DFT results

fragmentation of adsorbed Ta(CH2)(CH3) into Ta(CH3) and CH2 adspecies on Al-terminated Al3Ta(110)
functional: RPBE//rev-vdW-DF2
remark: the saddle has no imaginary mode on a rigid slab
energy barrier for the surface reaction from the adsorbed initial state: 0.90 eV

*SiH2I2 → *SiH2I + *I on the Co/Si-terminated CoSi(100) facet
functional: RPBE//rev-vdW-DF2
remark: an adsorbate has partly split; it probably has a faster way to split
energy barrier for the surface reaction from the adsorbed initial state: 0.12 eV

Mo(CH3)Cl3(a) → MoCl3(a) + CH3(a) on the molybdenum (110) surface
functional: RPBE//rev-vdW-DF2
remark: a bond is so stretched that an adsorbate may be little more than its pieces; further bonds break past the saddle
energy barrier for the surface reaction from the adsorbed initial state: 0.25 eV

reaction HCl* → Cl* + H* on Al-terminated θ-CuAl2(001) precovered with 5.5 Cl per nm², 1.46 nm² cell
functional: rev-vdW-DF2
remark: this method missed its lab check on clean surfaces' barriers; an adsorbed state may be short-lived
energy barrier for the surface reaction from the adsorbed initial state: 0.36 eV

surface decomposition of C2H5* to C2H4* + H* on the Si termination of tetragonal-phase WSi2(112)
functional: rev-vdW-DF2
remark: this method missed its lab check
energy barrier for the surface reaction from the adsorbed initial state: 1.84 eV

CC(O)O* → CO2* + C* on Ru(0001)
functional: optB88-vdW//rev-vdW-DF2
remark: the same calculation in rev-vdW-DF2 missed its lab check
energy barrier for the surface reaction from the adsorbed initial state: 0.45 eV

reaction RhCp(CO)2* → Rh(CO)2* + (Cp)* on Rh(111) precovered with 5.1 H per nm², 1.57 nm² cell
functional: RPBE//rev-vdW-DF2
remark: only an estimate, as no saddle converged; DFT didn't follow the whole path
energy barrier for the surface reaction from the adsorbed initial state: 1.01 eV
transition-state level on the energy profile, with the gas-phase reactant as zero: -0.32 eV

reaction Al(dmap)(CH3)* → Al(CH3)* + dmap* on Ni(111), dmap: 1-dimethylamino-2-propoxide
functional: optB88-vdW//rev-vdW-DF2
remark: the same calculation in rev-vdW-DF2 missed its lab check
energy barrier for the surface reaction from the adsorbed initial state: 0.88 eV

dissociation of cyclo[CH(SiCl)CHCHCHCH]* into cyclo[CH(Si)CHCHCHCH]* and Cl* on the Si-terminated IrSi(011) surface (axes b < a < c)
functional: RPBE//rev-vdW-DF2
remark: the saddle is mainly another motion than the bond's breaking
energy barrier for the surface reaction from the adsorbed initial state: 0.47 eV

the reaction CN* → C* + N* on Al/Sc-terminated Al3Sc(111)
functional: r²SCAN+rVV10//rev-vdW-DF2
remark: the same calculation in rev-vdW-DF2 missed its lab check; the surface itself rearranges
energy barrier for the surface reaction from the adsorbed initial state: 0.83 eV

loss of one H atom from adsorbed CH3CH2CH2C to the W(110) surface, leaving CH3CH2CHC* and H*
functional: RPBE//rev-vdW-DF2
energy barrier for the surface reaction from the adsorbed initial state: 0.53 eV

fragmentation of surface-bound Al(N(CH3)2)Cl into AlCl and N(CH3)2 adsorbates on the aluminum-terminated (100) facet of RuAl
functional: optB88-vdW//rev-vdW-DF2
remark: the same calculation in rev-vdW-DF2 missed its lab check
energy barrier for the surface reaction from the adsorbed initial state: 1.06 eV